Calculated properties

Task: estimate the DFT (LDA) result for carbon ditelluride (Cmce) (at 0.5 GPa).
Answer: mean density of states in a window of roughly ±0.2 eV centred on E$_F$ 0.143 states/eV per atom, isotropic shear modulus μ (Hill approximation) 8.28 GPa, polycrystalline Young's modulus (Hill) 19.87 GPa and Voigt-Reuss-Hill Poisson ratio ν$_{VRH}$ 0.200

Q: What does PET-OMAD-S (machine-learned potential) give for B7As3Bi4 (R3m)?
A: The lowest ω$_{opt}$(Γ) (< 0 if imaginary) is 34.93 cm⁻¹.